First-principles data

CsLa3Al2Si2Te2 (R-3m), (0001) surface by r²SCAN+rVV10 → γ_surf 0.50 J/m^2
monoclinic tricalcium phosphate (Ca₃(PO₄)₂) (P2₁/c, No. 14), (10-1) surface plane by DFT-r2SCAN → γ_surf 0.75 J/m^2
tetragonal AlFe₄Ti₂Sb (100) surface (P4/mmm, No. 123), NM calculation by DFT-r2SCAN → γ_surf 2.89 J/m^2
rhombohedral Sn₃CrAg₄Te₈ (02-21) surface (R-3m, No. 166) by DFT-r2SCAN → γ_surf 0.37 J/m^2
orthorhombic magnesium silicon nitride (120) surface (Pna2₁, No. 33) by DFT (LDA) → γ_surf 2.41 J/m^2
orthorhombic yttrium(III) sulfide (Y₂S₃) (Fddd, No. 70), (100) surface plane by r²SCAN+rVV10 → γ_surf 0.67 J/m^2
hexagonal SnLiN (10-10) surface (P6₃mc, No. 186) by r²SCAN+rVV10 → γ_surf 0.83 J/m^2
trigonal Al₂Ga₃Sc (10-10) surface (P-3m1, No. 164) by DFT-r2SCAN → γ_surf 0.99 J/m^2